Computed values

Task: estimate the LAK on r²SCAN geometries result for an O atom (bonded to 2 In, 1 Ga and 1 Zn at 1.94 to 2.43 Å) in amorphous In-Ga-Zn oxide (In:Ga:Zn = 4:1:1) (defect-free, quenched sample 5) (remark: such values missed their lab check; a learned potential made the glass).
Answer: ¹⁷O quadrupolar coupling constant C_Q -2.31 MHz

Q: What does HSE06 on r²SCAN geometries give for an O atom (bonded to 2 In and 2 Zn; 3.25 Å from the defect) at an O vacancy (charge 0; the missing O was bonded to 1 In, 1 Ga and 1 Zn; nearest metals Zn at 1.5 Å, Ga at 1.7 Å, In at 2.5 Å, In at 3.1 Å and Ga at 3.4 Å) in amorphous In-Ga-Zn oxide (In:Ga:Zn = 3:2:1) (remark: such values missed their lab check; a learned potential made the glass)?
A: The ¹⁷O quadrupolar coupling constant C_Q is -1.93 MHz.

Q: What does LAK on r²SCAN geometries give for an O atom (bonded to 4 Ga; 3.86 Å from the defect) at interstitial H (charge -1; as H on metal; nearest metals Ga at 1.5 Å, Ga at 2.7 Å, Ga at 2.8 Å, Ga at 2.9 Å and Ga at 3.1 Å) in amorphous In-Ga-O with In:Ga = 1:5 (remark: such values missed their lab check; a learned potential made the glass; usually not the lowest form at this charge)?
A: The ¹⁷O quadrupolar coupling constant C_Q is 2.45 MHz.

Task: estimate the HSE06 on r²SCAN geometries result for an O atom (bonded to 1 In and 2 Ga; to 1 In and 3 Ga without the defect; 2.12 Å from the defect) at an O vacancy holding one H (charge +1; as H on metal; the missing O was bonded to 1 In, 1 Ga and 2 Zn; nearest metals Zn at 1.9 Å, Zn at 1.9 Å, In at 2.2 Å, Ga at 2.5 Å and Ga at 3.6 Å) in non-crystalline In–Ga–Zn oxide with [In]:[Ga]:[Zn] = 1:4:1 (remark: such values missed their lab check; a learned potential made the glass).
Answer: ¹⁷O quadrupolar coupling constant C_Q 5.52 MHz

Task: estimate the r²SCAN with semicore states result for an O atom (bonded to 2 In and 2 Ga at 1.87 to 2.45 Å) in amorphous In-Ga-O with In:Ga = 3:1 (quenched sample no. 6, free of defects) (remark: such values missed their lab check; a learned potential made the glass).
Answer: ¹⁷O quadrupolar coupling constant C_Q 2.95 MHz

Q: What does LAK on r²SCAN geometries give for an O atom (bonded to 1 In, 2 Ga and 1 Zn; 2.91 Å from the defect) at an O vacancy with one H 3.5 Å away (charge -1; as H on metal; the missing O was bonded to 1 In, 1 Ga and 1 Zn; the metals nearest to the vacant site are Zn at 1.7 Å, In at 1.9 Å, In at 2.4 Å, Zn at 3.3 Å and In at 3.4 Å) in non-crystalline In–Ga–Zn oxide with [In]:[Ga]:[Zn] = 2:1:2 (remark: such values missed their lab check; a learned potential made the glass; it may ionize in a larger cell; metals trap two of the electrons, and in HSE06 such forms are almost never as stable as charge +1)?
A: The ¹⁷O quadrupolar coupling constant C_Q is 1.54 MHz.

Task: estimate the HSE06 on r²SCAN geometries result for an O atom (bonded to 3 Ga; 3.37 Å from the defect) at an O vacancy holding one H (charge -1; as H on metal; the missing O was bonded to 3 Ga; nearest metals Ga at 1.7 Å, Ga at 1.7 Å, Ga at 2.0 Å, Ga at 3.3 Å and Ga at 3.3 Å) in amorphous Ga2O3 (remark: such values missed their lab check; a learned potential made the glass; metals trap two of the electrons).
Answer: ¹⁷O quadrupolar coupling constant C_Q 6.20 MHz

Task: estimate the HSE06 on r²SCAN geometries result for an O atom (bonded to 2 Ga and 2 Zn; 3.06 Å from the defect) at an O vacancy with one H 2.2 Å away (charge -1; as H on metal; the missing O was bonded to 2 Ga and 1 Zn; the metals nearest to the vacant site are Ga at 1.6 Å, Ga at 1.6 Å, Zn at 2.1 Å, Ga at 3.2 Å and Zn at 3.4 Å) in amorphous InGaZnO4 cooled from the melt at 3 K/ps (remark: such values missed their lab check; a learned potential made the glass; metals trap two of the electrons, and in HSE06 such forms are almost never as stable as charge +1).
Answer: ¹⁷O quadrupolar coupling constant C_Q 3.00 MHz

Task: estimate the LAK on r²SCAN geometries result for an O atom (bonded to 1 In, 2 Ga and 1 Zn at 1.90 to 2.24 Å) in non-crystalline In–Ga–Zn oxide with [In]:[Ga]:[Zn] = 1:3:6 (quenched sample no. 5, free of defects) (remark: such values missed their lab check; a learned potential made the glass).
Answer: ¹⁷O quadrupolar coupling constant C_Q 1.74 MHz

Task: estimate the LAK on r²SCAN geometries result for an O atom (bonded to 2 In and 1 Ga; 3.26 Å from the defect) at an O vacancy holding one H (charge +1; as H on metal; the missing O was bonded to 3 In and 1 Ga; nearest metals In at 2.3 Å, In at 2.4 Å, Ga at 2.4 Å, In at 2.5 Å and Ga at 2.8 Å) in amorphous In-Ga-Zn oxide (In:Ga:Zn = 2:3:1) (remark: such values missed their lab check; a learned potential made the glass).
Answer: ¹⁷O quadrupolar coupling constant C_Q 4.75 MHz

Task: estimate the DFT-r2SCAN result for an O atom (bonded to 2 In, 1 Ga and 1 Zn; 3.99 Å from the defect) at interstitial H (charge -1; as a hydroxyl; nearest metals Zn at 2.2 Å, In at 2.4 Å, In at 2.6 Å, Zn at 2.7 Å and Zn at 2.8 Å) in amorphous In-Ga-Zn oxide (In:Ga:Zn = 2:1:3) (remark: such values missed their lab check; a learned potential made the glass; it may ionize in a larger cell; metals trap two of the electrons, and in HSE06 such forms are almost never as stable as charge +1).
Answer: ¹⁷O quadrupolar coupling constant C_Q 2.47 MHz and electric-field-gradient (EFG) asymmetry η 0.68

Q: What does LAK on r²SCAN geometries give for an O atom (neighbours Zn at 1.93 Å (which has 4 O), Zn at 1.97 Å (4 O), Zn at 1.98 Å (4 O), Zn at 2.40 Å (4 O); 2.7 Å from the defect) at an O vacancy holding one H (charge +1; as H on metal; the missing O was bonded to 4 Zn; nearest metals Zn at 1.9 Å, Zn at 2.0 Å, Zn at 2.0 Å, Zn at 3.0 Å and Zn at 3.5 Å) in amorphous In-Zn-O with In:Zn = 1:3 (remark: such values missed their lab check; a learned potential made the glass)?
A: The ¹⁷O quadrupolar coupling constant C_Q is 2.34 MHz and the electric-field-gradient (EFG) asymmetry η is 0.63.